DFT results

With DFT (PBEsol), we obtain for VW$_3$CN$_3$ (Pmm2, No. 25) an electron-phonon resistivity at 300 K of 17.0 μΩ-cm.

With DFT (PBEsol), we obtain for ScAu$_5$ (P4/mmm, No. 123) an electron-phonon resistivity at 300 K of 13.3 μΩ-cm.

With DFT (PBEsol), we obtain for MgTi$_2$C (R3m, No. 160) an electron-phonon resistivity at 300 K of 23.7 μΩ-cm.

With r2SCAN meta-GGA, we obtain for ScNb$_2$Al$_4$ (I4/mmm, No. 139) an electron-phonon resistivity at 300 K of 22.5 μΩ-cm.

With DFT (PBEsol), we obtain for Ga2NP (R3m) (+2% uniaxial strain along [1-100], other dimensions held) (remark: doubtful) an electron-phonon resistivity at 300 K of 52.1 μΩ-cm.

Calculations on BaMg$_2$AgAl (I4mm, No. 107) with r2SCAN meta-GGA yield an electron-phonon resistivity at 300 K of 38.2 μΩ-cm.

With DFT (PBEsol), we obtain for TiNbGa$_6$ (P4/mmm, No. 123) an electron-phonon resistivity at 300 K of 16.4 μΩ-cm.

With r2SCAN meta-GGA, we obtain for Pt$_4$GaSi (P4/mmm, No. 123) an electron-phonon resistivity at 300 K of 3.0 μΩ-cm.